Relaxed structures from a DFT study of Mo on Ga's site in GaAs (F-43m)

They can include metastable forms and reference structures, such as a clean host or a free molecule. Learned potentials proposed many of the starting structures, and made any amorphous part.

A periodic cell (As108Ga107Mo, charge -1), relaxed in HSE06:
216
Lattice="0 0 -17.0037 17.0042 0 0 0 -17.0043 0" pbc="T T T"
Ga 2.832 -14.174 -16.985
Ga 14.174 -2.832 -16.985
As 1.406 -15.601 -15.597
As 7.083 -15.588 -15.588
As 12.758 -15.586 -15.586
As 9.919 -12.753 -15.586
As 15.586 -12.758 -15.586
As 4.258 -12.745 -15.587
As 1.416 -9.92 -15.588
As 7.087 -9.917 -15.586
As 12.753 -9.919 -15.586
As 4.251 -7.085 -15.586
As 9.917 -7.087 -15.586
As 15.588 -7.083 -15.588
As 7.085 -4.251 -15.586
As 12.745 -4.258 -15.587
As 1.418 -4.247 -15.586
As 4.247 -1.418 -15.586
As 9.92 -1.416 -15.588
As 15.601 -1.407 -15.597
Ga 2.834 -16.987 -14.17
Ga 0.018 -14.174 -14.172
Ga 5.667 -14.169 -14.169
Ga 11.342 -14.176 -14.175
Ga 2.835 -11.336 -14.169
Ga 8.503 -11.337 -14.17
Ga 14.176 -11.342 -14.175
Ga 0 -8.502 -14.171
Ga 5.667 -8.501 -14.17
Ga 11.337 -8.503 -14.17
Ga 2.829 -5.663 -14.175
Ga 8.501 -5.667 -14.17
Ga 14.169 -5.667 -14.169
Ga 5.663 -2.829 -14.175
Ga 11.336 -2.835 -14.169
Ga 16.986 -2.834 -14.17
Ga 8.502 0 -14.171
Ga 14.174 -0.018 -14.172
As 9.919 -15.586 -12.753
As 15.586 -15.586 -12.757
As 7.086 -12.752 -12.752
As 12.754 -12.755 -12.754
As 4.252 -9.917 -12.752
As 9.919 -9.919 -12.753
As 15.586 -9.919 -12.753
As 1.417 -7.085 -12.753
As 7.084 -7.084 -12.753
As 12.752 -7.086 -12.752
As 9.917 -4.252 -12.752
As 4.249 -4.249 -12.755
As 1.418 -1.418 -12.757
As 7.085 -1.417 -12.753
As 4.26 -15.587 -12.744
As 1.416 -12.745 -12.746
As 15.586 -4.26 -12.744
As 12.745 -1.417 -12.746
Ga 2.834 -14.17 -11.337
Ga 8.503 -14.171 -11.336
Ga 14.175 -14.176 -11.341
Ga 0.001 -11.333 -11.332
Ga 5.668 -11.336 -11.336
Ga 11.339 -11.339 -11.338
Ga 2.833 -8.501 -11.337
Ga 8.502 -8.502 -11.336
Ga 14.171 -8.503 -11.336
Ga -0.001 -5.672 -11.332
Ga 5.665 -5.666 -11.338
Ga 11.336 -5.668 -11.336
Ga 2.829 -2.829 -11.341
Ga 8.501 -2.834 -11.337
Ga 14.169 -2.834 -11.337
Ga 0 0 -11.345
Ga 5.672 0.001 -11.332
Ga 11.333 -0.001 -11.332
As 1.416 -15.588 -9.921
As 7.088 -15.587 -9.916
As 12.753 -15.586 -9.919
As 4.251 -12.752 -9.918
As 9.919 -12.753 -9.919
As 15.586 -12.753 -9.919
As 1.418 -9.917 -9.917
As 7.085 -9.919 -9.919
As 12.753 -9.92 -9.919
As 4.251 -7.084 -9.92
As 9.919 -7.085 -9.919
As 15.586 -7.088 -9.916
As 1.417 -4.251 -9.919
As 7.084 -4.251 -9.92
As 12.752 -4.252 -9.918
As 4.251 -1.417 -9.919
As 9.917 -1.418 -9.917
As 15.588 -1.416 -9.921
Ga 0 -14.172 -8.502
Ga 5.667 -14.171 -8.501
Ga 11.337 -14.171 -8.502
Ga 2.833 -11.337 -8.501
Ga 8.502 -11.337 -8.502
Ga 14.171 -11.337 -8.502
Ga 0.001 -8.503 -8.502
Ga 5.667 -8.502 -8.502
Ga 11.337 -8.502 -8.502
Ga 2.833 -5.667 -8.503
Ga 8.502 -5.667 -8.502
Ga 14.171 -5.668 -8.501
Ga 0 -2.833 -8.502
Ga 5.667 -2.834 -8.503
Ga 11.337 -2.834 -8.501
Ga 2.833 0 -8.502
Ga 8.502 -0.001 -8.502
Ga 14.171 0 -8.502
As 4.251 -15.586 -7.085
As 9.916 -15.586 -7.088
As 15.588 -15.588 -7.083
As 1.417 -12.753 -7.085
As 7.085 -12.753 -7.085
As 12.753 -12.753 -7.086
As 4.251 -9.919 -7.085
As 9.919 -9.919 -7.085
As 15.586 -9.916 -7.088
As 1.418 -7.087 -7.087
As 7.085 -7.085 -7.085
As 12.753 -7.085 -7.085
As 4.251 -4.252 -7.087
As 9.919 -4.251 -7.085
As 15.586 -4.251 -7.085
As 1.416 -1.416 -7.084
As 7.087 -1.418 -7.087
As 12.753 -1.418 -7.085
Ga 2.829 -14.176 -5.662
Ga 8.501 -14.171 -5.667
Ga 14.17 -14.17 -5.667
Ga -0.001 -11.333 -5.671
Ga 5.666 -11.339 -5.665
Ga 11.337 -11.337 -5.667
Ga 2.833 -8.504 -5.667
Ga 8.502 -8.502 -5.667
Ga 14.171 -8.502 -5.667
Ga 0.001 -5.672 -5.671
Ga 5.668 -5.668 -5.668
Ga 11.339 -5.666 -5.665
Ga 2.835 -2.835 -5.668
Ga 8.503 -2.834 -5.667
Ga 14.176 -2.829 -5.662
Ga 0 0 -5.657
Ga 5.671 -0.001 -5.671
Ga 11.333 0.001 -5.671
As 7.085 -15.586 -4.251
As 12.745 -15.587 -4.259
As 9.918 -12.753 -4.252
As 15.587 -12.745 -4.259
As 1.417 -9.919 -4.251
As 7.085 -9.92 -4.251
As 12.752 -9.918 -4.252
As 4.251 -7.086 -4.252
As 9.919 -7.085 -4.251
As 15.586 -7.085 -4.251
As 1.416 -4.258 -4.259
As 7.086 -4.252 -4.252
As 4.258 -1.417 -4.259
As 9.919 -1.418 -4.251
As 1.418 -15.586 -4.246
As 4.249 -12.755 -4.25
As 12.754 -4.25 -4.25
As 15.586 -1.418 -4.246
Ga 14.172 -16.987 -2.833
Ga 5.663 -14.176 -2.829
Ga 11.337 -14.17 -2.834
Ga 16.987 -14.172 -2.833
Ga 2.829 -11.342 -2.828
Ga 8.501 -11.337 -2.833
Ga 14.17 -11.337 -2.834
Ga 0 -8.503 -2.833
Ga 5.668 -8.503 -2.833
Ga 11.337 -8.502 -2.833
Ga 2.834 -5.667 -2.835
Ga 8.503 -5.668 -2.833
Ga 14.175 -5.663 -2.829
Ga 0.018 -2.832 -2.83
Ga 5.667 -2.835 -2.835
Ga 11.342 -2.829 -2.828
Ga 2.832 -0.018 -2.83
Ga 8.502 0 -2.833
As 4.247 -15.586 -1.418
As 9.921 -15.588 -1.416
As 15.595 -15.595 -1.409
As 1.418 -12.758 -1.418
As 7.085 -12.753 -1.418
As 12.745 -12.745 -1.417
As 4.251 -9.919 -1.418
As 9.916 -9.916 -1.418
As 15.588 -9.921 -1.416
As 1.416 -7.083 -1.417
As 7.088 -7.088 -1.418
As 12.753 -7.085 -1.418
As 4.26 -4.26 -1.418
As 9.919 -4.251 -1.418
As 15.586 -4.247 -1.418
As 1.406 -1.406 -1.403
As 7.083 -1.416 -1.416
As 12.758 -1.418 -1.418
Ga 8.502 -14.172 0
Ga 14.171 -14.172 -0.017
Ga 0 -11.347 0
Ga 5.671 -11.333 0.001
Ga 11.332 -11.333 -0.001
Ga 2.833 -8.502 0
Ga 8.502 -8.503 0.001
Ga 14.171 -8.503 0
Ga 0 -5.659 0
Ga 5.672 -5.672 -0.001
Ga 11.333 -5.672 0.001
Ga 2.834 -2.834 -0.018
Ga 8.502 -2.833 0
Mo 0 0 0
Ga 5.659 0 0
Ga 11.347 -0.001 0

A periodic cell (As108Ga107Mo, charge +1, net moment 2 μB), relaxed in HSE06:
216
Lattice="0 0 -17.0037 17.0042 0 0 0 -17.0043 0" pbc="T T T"
Ga 14.152 -14.152 -16.979
Ga 11.335 -11.335 -17
Ga 5.671 -5.671 -16.999
Ga 2.855 -2.855 -16.98
Mo 0.01 -0.009 -16.994
As 1.426 -15.574 -15.578
As 7.088 -15.587 -15.586
As 12.74 -15.584 -15.586
As 4.253 -12.751 -15.583
As 9.917 -12.751 -15.587
As 15.584 -12.74 -15.586
As 1.417 -9.916 -15.587
As 7.084 -9.919 -15.586
As 12.751 -9.917 -15.587
As 4.252 -7.087 -15.586
As 9.919 -7.084 -15.586
As 15.587 -7.088 -15.586
As 1.419 -4.262 -15.585
As 7.087 -4.252 -15.586
As 12.751 -4.253 -15.583
As 4.262 -1.419 -15.585
As 9.916 -1.417 -15.587
As 15.574 -1.426 -15.578
Ga 5.673 -14.172 -14.17
Ga 11.327 -14.163 -14.163
Ga 2.833 -11.331 -14.171
Ga 8.502 -11.335 -14.168
Ga 14.163 -11.327 -14.163
Ga 0 -8.502 -14.167
Ga 5.67 -8.503 -14.168
Ga 11.335 -8.502 -14.168
Ga 2.841 -5.676 -14.163
Ga 8.503 -5.67 -14.168
Ga 14.172 -5.673 -14.171
Ga 5.676 -2.841 -14.163
Ga 11.331 -2.833 -14.171
Ga 8.502 0 -14.167
Ga 14.148 -16.976 -14.149
Ga 16.976 -14.148 -14.148
Ga 0.024 -2.855 -14.149
Ga 2.855 -0.024 -14.149
As 4.254 -15.584 -12.75
As 9.917 -15.587 -12.751
As 1.421 -12.751 -12.751
As 7.084 -12.753 -12.753
As 12.751 -12.751 -12.751
As 4.251 -9.919 -12.753
As 9.918 -9.918 -12.752
As 15.587 -9.917 -12.751
As 1.418 -7.087 -12.752
As 7.086 -7.086 -12.752
As 12.753 -7.084 -12.753
As 4.253 -4.253 -12.751
As 9.919 -4.251 -12.753
As 15.584 -4.254 -12.75
As 7.087 -1.418 -12.752
As 12.751 -1.421 -12.751
As 15.586 -15.586 -12.74
As 1.419 -1.419 -12.742
Ga 11.334 -17 -11.333
Ga 2.833 -14.172 -11.331
Ga 8.501 -14.169 -11.334
Ga 14.163 -14.163 -11.327
Ga 5.669 -11.336 -11.335
Ga 11.334 -11.334 -11.333
Ga 17 -11.334 -11.333
Ga 2.836 -8.503 -11.334
Ga 8.502 -8.502 -11.334
Ga 14.169 -8.501 -11.334
Ga 0.005 -5.671 -11.333
Ga 5.671 -5.671 -11.333
Ga 11.336 -5.669 -11.335
Ga 2.841 -2.841 -11.328
Ga 8.503 -2.836 -11.334
Ga 14.172 -2.833 -11.331
Ga 0.001 -0.001 -11.325
Ga 5.671 -0.005 -11.333
As 1.417 -15.587 -9.916
As 7.085 -15.588 -9.919
As 12.751 -15.587 -9.917
As 4.251 -12.753 -9.92
As 9.918 -12.753 -9.918
As 15.587 -12.751 -9.917
As 1.418 -9.919 -9.92
As 7.085 -9.919 -9.919
As 12.752 -9.918 -9.918
As 4.252 -7.086 -9.918
As 9.919 -7.085 -9.919
As 15.588 -7.085 -9.919
As 1.418 -4.252 -9.917
As 7.086 -4.252 -9.918
As 12.753 -4.251 -9.92
As 4.252 -1.418 -9.917
As 9.919 -1.418 -9.92
As 15.587 -1.418 -9.916
Ga 0 -14.168 -8.502
Ga 5.67 -14.169 -8.503
Ga 11.334 -14.169 -8.5
Ga 2.836 -11.335 -8.502
Ga 8.502 -11.335 -8.502
Ga 14.169 -11.334 -8.5
Ga -0.001 -8.503 -8.501
Ga 5.67 -8.502 -8.502
Ga 11.335 -8.502 -8.502
Ga 2.836 -5.67 -8.501
Ga 8.502 -5.669 -8.502
Ga 14.169 -5.67 -8.503
Ga 0 -2.837 -8.502
Ga 5.67 -2.836 -8.501
Ga 11.335 -2.836 -8.502
Ga 2.837 0 -8.502
Ga 8.503 0.001 -8.501
Ga 14.168 0 -8.502
As 4.253 -15.587 -7.087
As 9.92 -15.587 -7.084
As 15.586 -15.586 -7.088
As 1.417 -12.751 -7.088
As 7.086 -12.753 -7.086
As 12.753 -12.753 -7.084
As 4.252 -9.918 -7.086
As 9.919 -9.919 -7.085
As 15.587 -9.92 -7.084
As 1.418 -7.084 -7.085
As 7.085 -7.085 -7.085
As 12.753 -7.086 -7.086
As 4.251 -4.251 -7.085
As 9.918 -4.252 -7.086
As 15.587 -4.253 -7.087
As 1.417 -1.417 -7.088
As 7.084 -1.418 -7.085
As 12.751 -1.417 -7.087
Ga 5.671 -17 -5.67
Ga 2.841 -14.163 -5.677
Ga 8.504 -14.169 -5.67
Ga 14.171 -14.171 -5.672
Ga 0.004 -11.335 -5.669
Ga 5.671 -11.334 -5.67
Ga 11.336 -11.336 -5.668
Ga 2.836 -8.502 -5.669
Ga 8.502 -8.502 -5.669
Ga 14.169 -8.504 -5.67
Ga 5.669 -5.669 -5.668
Ga 11.334 -5.671 -5.67
Ga 17 -5.671 -5.67
Ga 2.833 -2.833 -5.673
Ga 8.502 -2.836 -5.669
Ga 14.163 -2.841 -5.677
Ga 0 0 -5.679
Ga 11.335 -0.004 -5.669
As 1.418 -15.584 -4.264
As 7.087 -15.587 -4.253
As 12.753 -15.583 -4.251
As 4.253 -12.751 -4.253
As 9.92 -12.753 -4.251
As 15.583 -12.753 -4.251
As 1.417 -9.917 -4.253
As 7.086 -9.918 -4.252
As 12.753 -9.92 -4.252
As 4.251 -7.084 -4.251
As 9.918 -7.086 -4.252
As 15.587 -7.087 -4.253
As 1.421 -4.253 -4.253
As 7.084 -4.251 -4.251
As 12.751 -4.253 -4.253
As 4.253 -1.421 -4.253
As 9.917 -1.417 -4.253
As 15.584 -1.418 -4.264
Ga 2.855 -16.976 -2.856
Ga 0.025 -14.152 -2.852
Ga 16.976 -2.855 -2.856
Ga 14.152 -0.025 -2.852
Ga 5.677 -14.163 -2.841
Ga 11.332 -14.171 -2.833
Ga 2.841 -11.327 -2.842
Ga 8.504 -11.334 -2.835
Ga 14.171 -11.332 -2.833
Ga 0 -8.502 -2.836
Ga 5.67 -8.501 -2.835
Ga 11.334 -8.504 -2.835
Ga 2.833 -5.673 -2.833
Ga 8.501 -5.67 -2.835
Ga 14.163 -5.677 -2.841
Ga 5.673 -2.833 -2.832
Ga 11.327 -2.841 -2.842
Ga 8.502 0 -2.836
As 4.264 -15.586 -1.419
As 9.916 -15.586 -1.418
As 15.589 -15.589 -1.415
As 7.087 -12.751 -1.418
As 12.753 -12.753 -1.421
As 1.418 -12.74 -1.42
As 4.253 -9.917 -1.418
As 9.92 -9.92 -1.417
As 15.586 -9.916 -1.418
As 1.417 -7.088 -1.418
As 7.085 -7.085 -1.417
As 12.751 -7.087 -1.418
As 4.254 -4.254 -1.421
As 9.917 -4.253 -1.418
As 15.586 -4.264 -1.419
As 1.426 -1.426 -1.43
As 7.088 -1.417 -1.418
As 12.74 -1.418 -1.42
Ga 8.502 -14.168 0
Ga 2.855 -14.148 -0.028
Ga 0 -11.325 0
Ga 5.671 -11.334 -0.005
Ga 2.837 -8.502 0
Ga 8.503 -8.503 -0.001
Ga 14.168 -8.502 0
Ga 0.001 -5.679 0.001
Ga 11.334 -5.671 -0.005
Ga 14.148 -2.855 -0.028
Ga 8.502 -2.837 0
Ga 5.679 -0.001 0.001
Ga 11.325 0 0

A periodic cell (As108Ga107Mo, net moment 1 μB), relaxed in HSE06:
216
Lattice="0 0 -17.0037 17.0042 0 0 0 -17.0043 0" pbc="T T T"
Ga 14.164 -14.165 -16.992
Ga 2.841 -2.841 -16.992
Mo 0.004 -0.004 -16.998
As 1.421 -15.586 -15.586
As 7.085 -15.588 -15.587
As 12.751 -15.589 -15.584
As 4.25 -12.754 -15.586
As 9.919 -12.753 -15.587
As 15.589 -12.751 -15.584
As 1.416 -9.919 -15.587
As 7.084 -9.92 -15.587
As 12.753 -9.919 -15.587
As 4.251 -7.085 -15.587
As 9.92 -7.084 -15.587
As 15.588 -7.085 -15.587
As 1.415 -4.253 -15.583
As 7.085 -4.251 -15.587
As 12.754 -4.25 -15.586
As 4.253 -1.415 -15.583
As 9.919 -1.416 -15.587
As 15.586 -1.421 -15.586
Ga 2.843 -17.001 -14.157
Ga 0.002 -14.164 -14.159
Ga 5.668 -14.173 -14.169
Ga 11.336 -14.17 -14.169
Ga 2.832 -11.336 -14.169
Ga 8.503 -11.336 -14.17
Ga 14.17 -11.336 -14.169
Ga 0 -8.502 -14.169
Ga 5.668 -8.502 -14.17
Ga 11.336 -8.503 -14.17
Ga 2.835 -5.669 -14.169
Ga 8.502 -5.668 -14.17
Ga 14.173 -5.668 -14.169
Ga 5.669 -2.835 -14.169
Ga 11.336 -2.832 -14.169
Ga 17.001 -2.843 -14.157
Ga 8.502 0 -14.169
Ga 14.164 -0.002 -14.159
As 9.919 -15.587 -12.752
As 7.084 -12.753 -12.754
As 12.753 -12.753 -12.753
As 4.251 -9.92 -12.754
As 9.919 -9.919 -12.753
As 15.587 -9.919 -12.752
As 1.417 -7.086 -12.752
As 7.085 -7.085 -12.754
As 12.753 -7.084 -12.754
As 4.251 -4.251 -12.753
As 9.92 -4.251 -12.754
As 7.086 -1.417 -12.752
As 4.258 -15.585 -12.742
As 15.585 -15.585 -12.748
As 1.418 -12.748 -12.744
As 15.585 -4.258 -12.742
As 1.419 -1.419 -12.748
As 12.748 -1.418 -12.744
Ga 11.333 -17.002 -11.331
Ga 2.835 -14.17 -11.331
Ga 8.502 -14.17 -11.336
Ga 14.169 -14.169 -11.334
Ga 5.669 -11.336 -11.336
Ga 11.336 -11.336 -11.336
Ga 17.002 -11.333 -11.331
Ga 2.835 -8.503 -11.336
Ga 8.502 -8.502 -11.336
Ga 14.17 -8.502 -11.336
Ga 0.002 -5.673 -11.33
Ga 5.669 -5.669 -11.336
Ga 11.336 -5.669 -11.336
Ga 2.835 -2.835 -11.335
Ga 8.503 -2.835 -11.336
Ga 14.17 -2.835 -11.331
Ga 0 0 -11.335
Ga 5.673 -0.002 -11.33
As 1.417 -15.587 -9.918
As 7.088 -15.587 -9.917
As 12.752 -15.586 -9.918
As 4.253 -12.751 -9.918
As 9.918 -12.752 -9.92
As 15.586 -12.752 -9.918
As 1.418 -9.918 -9.918
As 7.085 -9.919 -9.919
As 12.752 -9.918 -9.92
As 4.252 -7.086 -9.92
As 9.919 -7.085 -9.919
As 15.587 -7.088 -9.917
As 1.418 -4.252 -9.918
As 7.086 -4.252 -9.92
As 12.751 -4.253 -9.918
As 4.252 -1.418 -9.918
As 9.918 -1.418 -9.918
As 15.587 -1.417 -9.918
Ga 0 -14.17 -8.502
Ga 5.67 -14.17 -8.502
Ga 11.335 -14.169 -8.502
Ga 2.835 -11.335 -8.501
Ga 8.502 -11.336 -8.502
Ga 14.169 -11.335 -8.502
Ga 0 -8.503 -8.501
Ga 5.669 -8.502 -8.502
Ga 11.336 -8.502 -8.502
Ga 2.835 -5.67 -8.503
Ga 8.502 -5.669 -8.502
Ga 14.17 -5.67 -8.502
Ga 0 -2.835 -8.502
Ga 5.67 -2.835 -8.503
Ga 11.335 -2.835 -8.501
Ga 2.835 0 -8.502
Ga 8.503 0 -8.501
Ga 14.17 0 -8.502
As 4.252 -15.586 -7.087
As 9.918 -15.586 -7.086
As 15.587 -15.587 -7.086
As 1.418 -12.752 -7.087
As 7.086 -12.752 -7.084
As 12.751 -12.751 -7.087
As 4.252 -9.918 -7.084
As 9.919 -9.919 -7.085
As 15.586 -9.918 -7.086
As 1.418 -7.086 -7.087
As 7.085 -7.085 -7.085
As 12.752 -7.086 -7.085
As 4.253 -4.253 -7.087
As 9.918 -4.252 -7.084
As 15.586 -4.252 -7.087
As 1.417 -1.417 -7.087
As 7.086 -1.418 -7.087
As 12.752 -1.418 -7.087
Ga 5.672 -17.002 -5.672
Ga 2.835 -14.169 -5.67
Ga 8.503 -14.17 -5.667
Ga 14.169 -14.169 -5.673
Ga 0.002 -11.333 -5.672
Ga 5.669 -11.336 -5.667
Ga 11.336 -11.336 -5.667
Ga 2.835 -8.502 -5.667
Ga 8.502 -8.502 -5.668
Ga 14.17 -8.503 -5.668
Ga 5.669 -5.669 -5.667
Ga 11.336 -5.669 -5.667
Ga 17.002 -5.672 -5.672
Ga 2.835 -2.835 -5.674
Ga 8.502 -2.835 -5.667
Ga 14.169 -2.835 -5.67
Ga 0 0 -5.668
Ga 11.333 -0.002 -5.672
As 1.419 -15.585 -4.256
As 7.086 -15.587 -4.252
As 12.748 -15.585 -4.26
As 4.251 -12.753 -4.251
As 9.92 -12.753 -4.25
As 15.585 -12.748 -4.26
As 1.417 -9.918 -4.252
As 7.085 -9.919 -4.251
As 12.753 -9.92 -4.25
As 4.251 -7.084 -4.25
As 9.918 -7.085 -4.251
As 15.587 -7.086 -4.252
As 1.418 -4.256 -4.261
As 7.084 -4.251 -4.25
As 12.752 -4.251 -4.251
As 4.256 -1.419 -4.261
As 9.918 -1.417 -4.252
As 15.584 -1.418 -4.257
Ga 14.165 -17.001 -2.845
Ga 5.669 -14.17 -2.835
Ga 11.337 -14.172 -2.835
Ga 17.001 -14.165 -2.845
Ga 2.834 -11.335 -2.835
Ga 8.503 -11.336 -2.833
Ga 14.172 -11.337 -2.835
Ga 0 -8.502 -2.834
Ga 5.669 -8.502 -2.833
Ga 11.336 -8.503 -2.833
Ga 2.832 -5.668 -2.835
Ga 8.502 -5.669 -2.833
Ga 14.17 -5.669 -2.835
Ga 0.001 -2.841 -2.846
Ga 5.668 -2.832 -2.834
Ga 11.335 -2.834 -2.835
Ga 2.841 -0.001 -2.846
Ga 8.502 0 -2.834
As 4.254 -15.589 -1.421
As 9.919 -15.588 -1.417
As 15.59 -15.59 -1.415
As 1.414 -12.751 -1.422
As 7.085 -12.753 -1.417
As 12.754 -12.754 -1.419
As 4.251 -9.919 -1.418
As 9.919 -9.919 -1.417
As 15.587 -9.919 -1.417
As 1.416 -7.085 -1.417
As 7.085 -7.085 -1.416
As 12.753 -7.085 -1.418
As 4.25 -4.25 -1.418
As 9.919 -4.251 -1.418
As 15.589 -4.254 -1.421
As 1.417 -1.417 -1.419
As 7.085 -1.416 -1.417
As 12.75 -1.414 -1.422
Ga 2.841 -14.163 -0.015
Ga 8.502 -14.171 0
Ga 0 -11.337 0
Ga 5.668 -11.337 -0.001
Ga 11.337 -11.337 0.001
Ga 2.834 -8.502 0
Ga 8.502 -8.503 0
Ga 14.17 -8.502 0
Ga 0 -5.668 0
Ga 5.668 -5.668 0.001
Ga 11.337 -5.668 -0.001
Ga 8.502 -2.834 0
Ga 14.163 -2.841 -0.015
Ga 5.668 0 0
Ga 11.337 0 0

A periodic cell (As108Ga107Mo, charge -1), relaxed in HSE06:
216
Lattice="0 0 -17.0037 17.0042 0 0 0 -17.0043 0" pbc="T T T"
Ga 2.832 -14.174 -16.985
Ga 14.174 -2.832 -16.986
As 1.406 -15.601 -15.597
As 7.083 -15.588 -15.588
As 12.758 -15.586 -15.586
As 9.919 -12.753 -15.586
As 15.586 -12.758 -15.586
As 4.258 -12.745 -15.587
As 1.416 -9.92 -15.588
As 7.087 -9.917 -15.586
As 12.753 -9.919 -15.586
As 4.251 -7.085 -15.587
As 9.917 -7.087 -15.586
As 15.588 -7.083 -15.588
As 7.085 -4.251 -15.587
As 12.745 -4.258 -15.588
As 1.418 -4.247 -15.586
As 4.247 -1.418 -15.586
As 9.92 -1.416 -15.588
As 15.601 -1.406 -15.597
Ga 2.834 -16.987 -14.171
Ga 0.018 -14.174 -14.172
Ga 5.667 -14.169 -14.169
Ga 11.342 -14.176 -14.175
Ga 2.835 -11.336 -14.169
Ga 8.504 -11.337 -14.17
Ga 14.176 -11.342 -14.175
Ga 0 -8.502 -14.171
Ga 5.667 -8.501 -14.17
Ga 11.337 -8.503 -14.17
Ga 2.829 -5.663 -14.175
Ga 8.501 -5.667 -14.17
Ga 14.169 -5.667 -14.169
Ga 5.663 -2.829 -14.175
Ga 11.337 -2.835 -14.169
Ga 16.987 -2.834 -14.17
Ga 8.502 0 -14.171
Ga 14.174 -0.018 -14.172
As 9.919 -15.586 -12.753
As 15.586 -15.586 -12.757
As 7.086 -12.752 -12.752
As 12.755 -12.755 -12.755
As 4.252 -9.917 -12.752
As 9.919 -9.919 -12.753
As 15.586 -9.919 -12.753
As 1.417 -7.085 -12.753
As 7.084 -7.084 -12.753
As 12.752 -7.086 -12.752
As 9.917 -4.252 -12.752
As 4.249 -4.249 -12.755
As 1.418 -1.418 -12.757
As 7.085 -1.417 -12.753
As 4.26 -15.586 -12.744
As 1.417 -12.745 -12.746
As 15.586 -4.26 -12.744
As 12.745 -1.417 -12.746
Ga 2.835 -14.17 -11.337
Ga 8.503 -14.171 -11.336
Ga 14.176 -14.176 -11.341
Ga 0.001 -11.333 -11.332
Ga 5.668 -11.336 -11.336
Ga 11.339 -11.339 -11.338
Ga 2.834 -8.501 -11.337
Ga 8.502 -8.502 -11.337
Ga 14.171 -8.503 -11.336
Ga -0.001 -5.672 -11.332
Ga 5.666 -5.666 -11.338
Ga 11.336 -5.668 -11.336
Ga 2.829 -2.829 -11.341
Ga 8.501 -2.833 -11.337
Ga 14.17 -2.835 -11.337
Ga 0 0 -11.345
Ga 5.672 0.001 -11.332
Ga 11.333 -0.001 -11.333
As 1.416 -15.588 -9.921
As 7.088 -15.587 -9.916
As 12.753 -15.586 -9.919
As 4.252 -12.752 -9.918
As 9.919 -12.753 -9.919
As 15.586 -12.753 -9.919
As 1.418 -9.917 -9.917
As 7.085 -9.919 -9.919
As 12.753 -9.92 -9.919
As 4.251 -7.084 -9.92
As 9.919 -7.085 -9.919
As 15.586 -7.088 -9.916
As 1.417 -4.251 -9.919
As 7.084 -4.251 -9.92
As 12.752 -4.252 -9.918
As 4.251 -1.417 -9.919
As 9.917 -1.418 -9.917
As 15.588 -1.416 -9.921
Ga 0 -14.172 -8.502
Ga 5.668 -14.171 -8.501
Ga 11.337 -14.171 -8.503
Ga 2.834 -11.337 -8.501
Ga 8.502 -11.337 -8.502
Ga 14.171 -11.337 -8.503
Ga 0.001 -8.503 -8.502
Ga 5.668 -8.502 -8.502
Ga 11.337 -8.502 -8.502
Ga 2.834 -5.667 -8.503
Ga 8.502 -5.667 -8.502
Ga 14.171 -5.668 -8.501
Ga 0 -2.833 -8.502
Ga 5.667 -2.833 -8.503
Ga 11.337 -2.834 -8.501
Ga 2.833 0 -8.502
Ga 8.503 -0.001 -8.502
Ga 14.172 0 -8.502
As 4.251 -15.586 -7.085
As 9.916 -15.586 -7.088
As 15.588 -15.588 -7.083
As 1.418 -12.753 -7.085
As 7.085 -12.753 -7.085
As 12.753 -12.753 -7.086
As 4.251 -9.919 -7.085
As 9.919 -9.919 -7.085
As 15.586 -9.916 -7.088
As 1.418 -7.087 -7.087
As 7.085 -7.085 -7.085
As 12.753 -7.085 -7.085
As 4.252 -4.252 -7.087
As 9.919 -4.251 -7.085
As 15.586 -4.251 -7.085
As 1.416 -1.416 -7.084
As 7.087 -1.418 -7.087
As 12.753 -1.418 -7.085
Ga 2.829 -14.176 -5.662
Ga 8.502 -14.171 -5.667
Ga 14.17 -14.17 -5.667
Ga -0.001 -11.333 -5.672
Ga 5.666 -11.339 -5.665
Ga 11.337 -11.337 -5.667
Ga 2.834 -8.503 -5.667
Ga 8.502 -8.502 -5.667
Ga 14.171 -8.502 -5.667
Ga 0.001 -5.672 -5.671
Ga 5.668 -5.668 -5.668
Ga 11.339 -5.666 -5.665
Ga 2.835 -2.835 -5.668
Ga 8.503 -2.834 -5.667
Ga 14.176 -2.829 -5.662
Ga 0.001 0 -5.657
Ga 5.672 -0.001 -5.671
Ga 11.333 0.001 -5.672
As 7.085 -15.586 -4.251
As 12.745 -15.587 -4.26
As 9.918 -12.753 -4.252
As 15.587 -12.745 -4.26
As 1.418 -9.919 -4.251
As 7.085 -9.92 -4.251
As 12.753 -9.918 -4.252
As 4.252 -7.086 -4.252
As 9.919 -7.085 -4.251
As 15.586 -7.085 -4.251
As 1.416 -4.258 -4.259
As 7.086 -4.252 -4.252
As 4.258 -1.417 -4.259
As 9.919 -1.418 -4.251
As 1.418 -15.586 -4.246
As 4.25 -12.755 -4.25
As 12.754 -4.25 -4.25
As 15.586 -1.418 -4.246
Ga 14.172 -16.987 -2.833
Ga 5.663 -14.176 -2.829
Ga 11.337 -14.17 -2.834
Ga 16.987 -14.172 -2.833
Ga 2.829 -11.342 -2.829
Ga 8.502 -11.337 -2.833
Ga 14.17 -11.337 -2.834
Ga 0 -8.502 -2.833
Ga 5.668 -8.503 -2.833
Ga 11.337 -8.502 -2.833
Ga 2.835 -5.667 -2.835
Ga 8.503 -5.668 -2.833
Ga 14.175 -5.663 -2.829
Ga 0.018 -2.832 -2.83
Ga 5.667 -2.835 -2.835
Ga 11.342 -2.829 -2.829
Ga 2.832 -0.018 -2.83
Ga 8.502 0 -2.833
As 4.247 -15.586 -1.418
As 9.921 -15.588 -1.416
As 15.595 -15.595 -1.409
As 1.418 -12.758 -1.418
As 7.085 -12.753 -1.418
As 12.745 -12.745 -1.417
As 4.251 -9.919 -1.418
As 9.916 -9.916 -1.418
As 15.588 -9.921 -1.416
As 1.416 -7.083 -1.417
As 7.088 -7.088 -1.418
As 12.753 -7.085 -1.418
As 4.26 -4.26 -1.418
As 9.919 -4.251 -1.418
As 15.586 -4.247 -1.418
As 1.407 -1.406 -1.403
As 7.083 -1.416 -1.417
As 12.758 -1.418 -1.418
Ga 8.502 -14.172 0
Ga 14.172 -14.172 -0.017
Ga 0.001 -11.347 0
Ga 5.672 -11.333 0.001
Ga 11.333 -11.333 -0.001
Ga 2.833 -8.502 0
Ga 8.503 -8.503 0.001
Ga 14.172 -8.502 0
Ga 0 -5.659 0
Ga 5.672 -5.672 -0.001
Ga 11.333 -5.672 0.001
Ga 2.834 -2.834 -0.018
Ga 8.502 -2.833 0
Mo 0 0 -0.001
Ga 5.659 0 0
Ga 11.347 -0.001 0
